Simulation summary

When Ba2TiOS3 in Immm is calculated with SevenNet-0+D3(BJ) (machine-learned potential), the shear modulus (Hill average) is 36.30 GPa, the Young's modulus (Hill average) is 95.37 GPa, the Poisson's ratio (Hill average) is 0.314, the longitudinal speed of sound in a polycrystal is 5.362 km/s, the transverse speed of sound in a polycrystal is 2.794 km/s and the elastic Debye temperature is 331.3 K.
We ran PET-OMat-S+D3(BJ) (machine-learned potential) on AgGaMgSe3 in Cm and found that its shear modulus (Hill average) is 13.19 GPa, its Young's modulus (Hill average) is 36.53 GPa, its Poisson's ratio (Hill average) is 0.385, its longitudinal speed of sound in a polycrystal is 3.819 km/s, its transverse speed of sound in a polycrystal is 1.653 km/s and its elastic Debye temperature is 189.7 K.
When Sc4AuAg2Al in R-3m (on the lattice of Sc4AuAg2In) is calculated with PET-OMAD-S (machine-learned potential), the shear modulus (Hill average) is 31.37 GPa, the Young's modulus (Hill average) is 83.09 GPa, the elastic constant C11 is 130.4 GPa, the elastic constant C12 is 60.96 GPa, the elastic constant C13 is 43.92 GPa and the elastic constant C33 is 150.3 GPa.
We ran PET-OMat-S (machine-learned potential) on MoNi3Cu4 in P-4m2 and found that its shear modulus (Hill average) is 52.63 GPa, its Young's modulus (Hill average) is 143.5 GPa, its elastic constant C11 is 220.8 GPa, its elastic constant C12 is 142.8 GPa, its elastic constant C13 is 161.8 GPa and its elastic constant C33 is 205.3 GPa.
We ran PET-OMat-S (machine-learned potential) on CoPtTaZn in F-43m (remark: not the ground state) and found that its shear modulus (Hill average) is 49.50 GPa, its Young's modulus (Hill average) is 137.1 GPa, its elastic constant C11 is 220.9 GPa, its elastic constant C12 is 187.7 GPa, its elastic constant C44 is 98.65 GPa and its Poisson's ratio (Hill average) is 0.385.
When KNa2P in Pmmn is calculated with GGA-PBEsol, the shear modulus (Hill average) is 10.71 GPa, the Young's modulus (Hill average) is 26.69 GPa, the Poisson's ratio (Hill average) is 0.246, the longitudinal speed of sound in a polycrystal is 4.257 km/s and the transverse speed of sound in a polycrystal is 2.471 km/s.
When BeGeHgSe4 in I-4 is calculated with PET-OMAD-S (machine-learned potential), the shear modulus (Hill average) is 23.83 GPa, the Young's modulus (Hill average) is 60.22 GPa, the elastic constant C11 is 61.19 GPa, the elastic constant C12 is 29.03 GPa, the elastic constant C13 is 34.53 GPa and the elastic constant C33 is 64.95 GPa.
We ran SevenNet-l3i5 (machine-learned potential) on F6Rb3Sb in R3 and found that its shear modulus (Hill average) is 9.63 GPa, its Young's modulus (Hill average) is 25.69 GPa, its elastic constant C11 is 46.62 GPa, its elastic constant C12 is 26.60 GPa, its elastic constant C13 is 17.69 GPa and its elastic constant C33 is 27.95 GPa.
We ran CHGNet 0.3.0 (machine-learned potential) on FeNi3 in I4/mmm and found that its shear modulus (Hill average) is 42.76 GPa, its Young's modulus (Hill average) is 115.0 GPa, its elastic constant C11 is 152.8 GPa, its elastic constant C12 is 103.9 GPa, its elastic constant C13 is 110.5 GPa and its elastic constant C33 is 161.3 GPa.
When Al3GaN3P in Cm is calculated with PET-MAD-S 1.6 (machine-learned potential), the shear modulus (Hill average) is 88.78 GPa, the Young's modulus (Hill average) is 224.6 GPa, the highest zone-centre vibration of the computed cell is 733.7 cm⁻¹, the energy relative to the Pm order is -4.623 meV/atom, the Poisson's ratio (Hill average) is 0.265 and the Vickers hardness (empirical estimate) is 13.40 GPa.
When Ga9Mn3Y in C2/m is calculated with SevenNet-0 (machine-learned potential), the shear modulus (Hill average) is 16.29 GPa, the Young's modulus (Hill average) is 45.97 GPa, the Poisson's ratio (Hill average) is 0.411, the longitudinal speed of sound in a polycrystal is 3.910 km/s, the transverse speed of sound in a polycrystal is 1.520 km/s and the elastic Debye temperature is 203.7 K.
When AlIn3N5Sc in Imm2 is calculated with SevenNet-l3i5 (machine-learned potential), the shear modulus (Hill average) is 52.19 GPa, the Young's modulus (Hill average) is 138.7 GPa, the Poisson's ratio (Hill average) is 0.329, the longitudinal speed of sound in a polycrystal is 6.080 km/s, the transverse speed of sound in a polycrystal is 3.069 km/s and the elastic Debye temperature is 419.4 K.
We ran MACE-MPA-0 (machine-learned potential) on Au3InSbBi in P21/m and found that its shear modulus (Hill average) is 8.58 GPa, its Young's modulus (Hill average) is 24.26 GPa, its Poisson's ratio (Hill average) is 0.413, its longitudinal speed of sound in a polycrystal is 2.202 km/s, its transverse speed of sound in a polycrystal is 0.847 km/s and its elastic Debye temperature is 99.16 K.
We ran EAM (force field) on AgNi in P4/mmm and found that its shear modulus (Hill average) is 37.52 GPa, its Young's modulus (Hill average) is 102.5 GPa, its elastic constant C11 is 188.4 GPa, its elastic constant C12 is 80.05 GPa, its elastic constant C13 is 115.0 GPa and its elastic constant C33 is 147.2 GPa.
When seleninyl fluoride (SeOF2) in P2_1/m is calculated with r2SCAN+D3(BJ), the shear modulus (Hill average) is 8.39 GPa, the Young's modulus (Hill average) is 21.17 GPa and the Poisson's ratio (Hill average) is 0.262.
We ran GGA-PBEsol on PbSn5Se6 in C2/m and found that its shear modulus (Hill average) is 31.91 GPa, its Young's modulus (Hill average) is 80.32 GPa, its Poisson's ratio (Hill average) is 0.259, its longitudinal speed of sound in a polycrystal is 3.848 km/s, its transverse speed of sound in a polycrystal is 2.196 km/s and its elastic Debye temperature is 243.2 K.
When B3AlN3Sb in Pm is calculated with PET-MAD-S 1.6 (machine-learned potential), the shear modulus (Hill average) is 31.37 GPa, the Young's modulus (Hill average) is 80.47 GPa, the Poisson's ratio (Hill average) is 0.282, the longitudinal speed of sound in a polycrystal is 5.154 km/s, the transverse speed of sound in a polycrystal is 2.837 km/s and the elastic Debye temperature is 412.5 K.
When BaHIS in P6_3mc is calculated with GGA-PBEsol, the shear modulus (Hill average) is 6.20 GPa, the Young's modulus (Hill average) is 16.77 GPa, the elastic constant C11 is 28.48 GPa, the elastic constant C12 is 20.20 GPa and the elastic constant C13 is 11.63 GPa.
We ran MEAM (force field) on Co3Ni4 in R3 and found that its shear modulus (Hill average) is 88.88 GPa, its Young's modulus (Hill average) is 232.3 GPa, its elastic constant C11 is 333.5 GPa, its elastic constant C12 is 143.5 GPa, its elastic constant C13 is 125.7 GPa and its elastic constant C33 is 349.6 GPa.
When Nb2Ga in I4/mmm (on the lattice of Nb2Sn) is calculated with r²SCAN (remark: doubtful: differences from other cells or methods may come from unequal k-meshes, smearings or other settings), the shear modulus (Hill average) is 43.32 GPa, the Young's modulus (Hill average) is 113.4 GPa, the elastic constant C11 is 155.2 GPa, the elastic constant C12 is 92.72 GPa, the elastic constant C13 is 60.86 GPa and the elastic constant C33 is 154.0 GPa.
When AuBa2P in R3m is calculated with GGA-PBEsol, the shear modulus (Hill average) is 13.75 GPa, the Young's modulus (Hill average) is 35.64 GPa, the elastic constant C11 is 46.13 GPa, the elastic constant C12 is 22.33 GPa and the elastic constant C13 is 19.71 GPa.
We ran PET-OMat-S (machine-learned potential) on Al6As7BiIn2 in P3m1 and found that its shear modulus (Hill average) is 28.40 GPa, its Young's modulus (Hill average) is 73.11 GPa, its elastic constant C11 is 95.67 GPa, its elastic constant C12 is 37.35 GPa, its elastic constant C13 is 34.33 GPa and its elastic constant C33 is 112.1 GPa.
When rock salt germanium selenide (P = 2 GPa) is calculated with r2SCAN+rVV10, the shear modulus (Hill average) is 54.31 GPa, the Young's modulus (Hill average) is 130.7 GPa, the elastic constant C11 is 206.4 GPa, the elastic constant C12 is 7.02 GPa, the elastic constant C44 is 35.28 GPa and the Poisson's ratio (Hill average) is 0.203.
We ran PET-OMat-S (machine-learned potential) on Al4LaMo in Pmma and found that its shear modulus (Hill average) is 34.37 GPa, its Young's modulus (Hill average) is 88.68 GPa, its Poisson's ratio (Hill average) is 0.290, its longitudinal speed of sound in a polycrystal is 4.957 km/s, its transverse speed of sound in a polycrystal is 2.696 km/s and its elastic Debye temperature is 329.5 K.
When AuGeInS4 in I-4 is calculated with MACE-MPA-0+D3(BJ) (machine-learned potential), the shear modulus (Hill average) is 7.93 GPa, the Young's modulus (Hill average) is 22.39 GPa, the elastic constant C11 is 54.07 GPa, the elastic constant C12 is 28.03 GPa, the elastic constant C13 is 42.96 GPa and the elastic constant C33 is 61.18 GPa.
We ran PET-OMat-S (machine-learned potential) on Mg6S5Se in C222 and found that its shear modulus (Hill average) is 18.67 GPa, its Young's modulus (Hill average) is 50.09 GPa, its Poisson's ratio (Hill average) is 0.342, its longitudinal speed of sound in a polycrystal is 5.875 km/s, its transverse speed of sound in a polycrystal is 2.881 km/s and its elastic Debye temperature is 335.4 K.
When AlCo2GeMn2Ti2 in P-4m2 is calculated with PET-OMat-S (machine-learned potential), the shear modulus (Hill average) is 98.68 GPa, the Young's modulus (Hill average) is 252.0 GPa, the elastic constant C11 is 320.4 GPa, the elastic constant C12 is 120.5 GPa, the elastic constant C13 is 122.8 GPa and the elastic constant C33 is 320.7 GPa.
We ran rVV10 on COSe in R3m and found that its shear modulus (Hill average) is 4.89 GPa, its Young's modulus (Hill average) is 12.46 GPa, its elastic constant C11 is 13.07 GPa, its elastic constant C12 is 5.71 GPa and its elastic constant C13 is 2.36 GPa.
When Al3Co8Mg4Si in Pm-3m is calculated with SevenNet-l3i5 (machine-learned potential), the shear modulus (Hill average) is 66.08 GPa, the Young's modulus (Hill average) is 173.1 GPa, the elastic constant C11 is 217.4 GPa, the elastic constant C12 is 118.9 GPa, the elastic constant C44 is 80.46 GPa and the Poisson's ratio (Hill average) is 0.310.
We ran PET-OMAD-S (machine-learned potential) on W2Ru5 in R-3m and found that its shear modulus (Hill average) is 137.6 GPa, its Young's modulus (Hill average) is 359.8 GPa, its elastic constant C11 is 519.0 GPa, its elastic constant C12 is 230.5 GPa, its elastic constant C13 is 178.7 GPa and its elastic constant C33 is 594.4 GPa.
When CrIr4 in I4/m is calculated with MACE-MPA-0 (machine-learned potential), the shear modulus (Hill average) is 206.3 GPa, the Young's modulus (Hill average) is 520.1 GPa, the elastic constant C11 is 616.9 GPa, the elastic constant C12 is 220.9 GPa, the elastic constant C13 is 252.7 GPa and the elastic constant C33 is 572.1 GPa.
We ran SevenNet-l3i5 (machine-learned potential) on Ti2FeIrCo2Al2 in P-4m2 and found that its shear modulus (Hill average) is 69.26 GPa, its Young's modulus (Hill average) is 187.3 GPa, its elastic constant C11 is 305.4 GPa, its elastic constant C12 is 135.2 GPa, its elastic constant C13 is 176.2 GPa and its elastic constant C33 is 323.2 GPa.